* reaction TaF5* + Al* → TaF4* + AlF* on Al-terminated Al3Ta(110): RPBE//rev-vdW-DF2 (remark: this method puts whole depositions too far uphill) reaction energy with each species adsorbed separately -0.18 eV
* aminated monoclinic HfO2(001), with 3.8 bridging NH2 and 3.8 bridging OH per nm², etch step HCl(g) → Cl (on 1 Hf) + H (on 1 O) (HCl splitting its H-Cl bond, starting over Hf and O), 1.06 nm² cell: RPBE//r2SCAN+rVV10 (remark: not checked against measurements; the surface is metastable, as it has a lower form) energy of reaction, separated reactants to product -0.55 eV
* amorphous Si3N4 with 4.3 NH2 and 4.3 NH per 100 Å² of surface, reaction N-H* + HfCp(NMe2)3 → N-Hf(C5H5)(NMe2)2* + HNMe2 (HfCp(NMe2)3 = (cyclopentadienyl)tris(dimethylamido)hafnium) at a full inhibitor layer of methanesulfonic acid (bound by MeSO3H + NH2* → CH3SO3* + NH3; 3.4 per nm²), 1.16 nm² cell: HSE06-D3(BJ)//r2SCAN+rVV10 (remark: not checked against measurements; a spectator ligand has slipped on or left its metal; its edge-sharing tetrahedra may be unusually reactive; one patch of a glass that a learned potential made; the slab has a lower form) ΔE_rxn (separated reactants → adsorbed products) 1.65 eV, reaction energy including product desorption, relative to the separated reactants 1.61 eV
* H2* → 2 H* on O-precovered Ir(111) (9.7 O/nm²), 1.03 nm² cell: r2SCAN+rVV10//rev-vdW-DF2 (remark: not checked against measurements; the layer rearranges into a higher form than its reference, and a lower one may exist; the search may have missed a lower arrangement of the layer) reaction energy with each species adsorbed separately -0.29 eV